When CsTlGe2Cl6 (space group P4/mmm, No. 123) is calculated with DFT-PBEsol, the harmonic mean of the directional hole effective masses is 0.053 m_e.

We ran revTPSS on wurtzite cadmium telluride and found that its ΔEf is -0.36 eV atom⁻¹. In the lab, CdTe (F-43m) shows a formation enthalpy of -92.5 kJ/mol (single crystal, 298 K).

We ran DFT (LDA) on Ba3TaHf2O9 (space group P4/mmm, No. 123) (remark: doubtful: it includes the strain energy of another functional's geometry) and found that its ΔEf is -3.69 eV atom⁻¹.

When AlB2-type zirconium diboride (space group P6/mmm, No. 191) (under uniaxial strain of +3.6% in the [11-20] direction) is calculated with DFT-r2SCAN, the near-Fermi-level density of states (DOS, window half-width ≈ 0.2 eV) is 0.104 states/eV per atom, the energy relative to the unstrained structure is 20.93 meV atom⁻¹ and the uniaxial stress σ (positive in tension) is 17.69 GPa.

When NaFeO2 (space group P41212) is calculated with DFT-PBEsol, the ΔEf is -1.53 eV atom⁻¹. Experimentally, Na2Fe2O4 (phase not stated) has a formation enthalpy of -1330.5 kJ/mol (298 K).

When Cu6ZnGe (space group P-6m2, No. 187) (under uniaxial strain of +1% in the [0001] direction) is calculated with DFT-PBEsol, the mean atomic volume is 12.1 Å³ per atom.

We ran DFT-PBEsol on ZrTi3V2N6 (space group Pmm2, No. 25) (+1.6% (001) biaxial strain, out-of-plane dimension fixed) and found that its near-Fermi-level density of states (DOS, window half-width ≈ 0.4 eV) is 0.604 states/eV per atom, its energy relative to the unstrained structure is 10.10 meV atom⁻¹ and its ⟨σ∥⟩ (tension positive) is 10.50 GPa.

When pyrochlore TaAgO3 (space group Fd-3m) is calculated with DFT (LDA), the crystal density is 8.206 g/cm3, the avg. NN distance rNN is 2.086 Å, the cell length a is 10.29 Å and the ⟨d⟩ from the Ta site to its 6 NNs is 1.958 Å. In experiments on TaAgO3 (perovskite type), the density is 9.244 g/cm³ (X-ray cell volume).

We ran DFT-PBEsol on cuprite (cuprous oxide) and found that its elastic stiffness coefficient c44 is 4.64 GPa, its ν_VRH is 0.479 and its aggregate compressional wave velocity VP is 4.683 km s⁻¹. Measurements on Cu2O (Pn-3m) find a C44 of 12.1 GPa (pulse-echo), a Poisson's ratio of 0.453 (Cu2O type, 293 K, Hill average from single-crystal elastic constants, ultrasonic pulse) and a longitudinal speed of sound of 4.5 km/s (single crystal).

When ZrWC2 (space group R-3m, No. 166) is calculated with PET-OMat-S (machine-learned potential), the ΔEf is -0.46 eV atom⁻¹.

We ran PET-OMat-S (machine-learned potential) on CdHgZn3Te5 (space group Cm, No. 8) (under uniaxial strain of +1% in the [001] direction) and found that its mean atomic volume is 32.3 Å³ per atom.

When Ga2AlSbAs2 (space group Cm, No. 8) is calculated with DFT-r2SCAN, the harmonic mean of the directional hole effective masses is 0.148 m_e.